Calculated properties

DFT-r2SCAN predicts that a Zn atom (bonded to 4 O; 3.14 Å from the defect) at an O vacancy holding one H (charge +1; as H on metal; the missing O was bonded to 2 In and 2 Zn; nearest metals In at 2.0 Å, Zn at 2.2 Å, Zn at 2.2 Å, In at 2.6 Å and Zn at 3.2 Å) in InGaZnO4 (amorphous) (remark: such values missed their lab check; a learned potential made the glass) has a nuclear quadrupole coupling constant C_Q of ⁶⁷Zn of 23.5 MHz and a η (EFG) of 0.42.
DFT-r2SCAN gives a Zn atom (bonded to 3 O; to 4 O without the defect; 2.49 Å from the defect) at an O vacancy (charge +2; the missing O was bonded to 1 Ga and 2 Zn; nearest metals Zn at 2.5 Å, Zn at 2.5 Å, Ga at 2.9 Å, Ga at 3.1 Å and Ga at 3.4 Å) in a-GaZnO (Ga:Zn = 1:2) (remark: such values missed their lab check; a learned potential made the glass; includes a lasting rearrangement of the glass) a nuclear quadrupole coupling constant C_Q of ⁶⁷Zn of 42.7 MHz and a η (EFG) of 0.35.
LAK on r2SCAN geometries predicts that a Zn atom (bonded to 4 O at 1.92 to 2.07 Å) in a-InZnO (In:Zn = 1:3) (defect-free, quenched sample 1) (remark: such values missed their lab check; a learned potential made the glass) has a nuclear quadrupole coupling constant C_Q of ⁶⁷Zn of -20.4 MHz.
LAK on r2SCAN geometries predicts that a Zn atom (bonded to 4 O; to 5 O without the defect; 3.92 Å from the defect) at interstitial H (charge +1; as a hydroxyl; nearest metals Zn at 2.5 Å, Zn at 2.5 Å, In at 2.6 Å, Zn at 2.7 Å and In at 2.7 Å) in amorphous phase of In-Ga-Zn-O with 1:1:4 cation stoichiometry (remark: such values missed their lab check; a learned potential made the glass; includes a lasting rearrangement of the glass) has a nuclear quadrupole coupling constant C_Q of ⁶⁷Zn of 26.1 MHz.
DFT-r2SCAN predicts that a Zn atom (bonded to 4 O; 3.58 Å from the defect) at an O vacancy (charge 0; the missing O was bonded to 1 In, 1 Ga and 2 Zn; nearest metals Ga at 1.7 Å, In at 1.9 Å, Zn at 2.4 Å, Zn at 2.9 Å and Zn at 2.9 Å) in amorphous phase of In-Ga-Zn-O with 3:1:2 cation stoichiometry (remark: such values missed their lab check; a learned potential made the glass; includes a lasting rearrangement of the glass) has a nuclear quadrupole coupling constant C_Q of ⁶⁷Zn of 26.7 MHz and a η (EFG) of 0.88.
r2SCAN with semicore states gives a Zn atom (bonded to 5 O at 1.98 to 2.22 Å) in amorphous phase of In-Ga-Zn-O with 2:1:1 cation stoichiometry (defect-free, quenched sample 1) (remark: such values missed their lab check; a learned potential made the glass) a nuclear quadrupole coupling constant C_Q of ⁶⁷Zn of 19.1 MHz.
HSE06 on r2SCAN geometries predicts that a Zn atom (bonded to 4 O; 3.21 Å from the defect) at an O vacancy (charge +2; the missing O was bonded to 2 In and 2 Zn; nearest metals In at 2.0 Å, In at 2.2 Å, Zn at 2.7 Å, Zn at 3.2 Å and Zn at 3.7 Å) in amorphous phase of In-Ga-Zn-O with 1:3:2 cation stoichiometry (remark: such values missed their lab check; a learned potential made the glass) has a nuclear quadrupole coupling constant C_Q of ⁶⁷Zn of 30.9 MHz.
HSE06 on r2SCAN geometries predicts that a Zn atom (bonded to 5 O; 3.93 Å from the defect) at an O vacancy (charge 0; the missing O was bonded to 2 Ga and 2 Zn; nearest metals Ga at 1.4 Å, Ga at 1.6 Å, Zn at 2.1 Å, Zn at 2.5 Å and Zn at 3.3 Å) in amorphous phase of In-Ga-Zn-O with 1:3:6 cation stoichiometry (remark: such values missed their lab check; a learned potential made the glass) has a nuclear quadrupole coupling constant C_Q of ⁶⁷Zn of -21.2 MHz.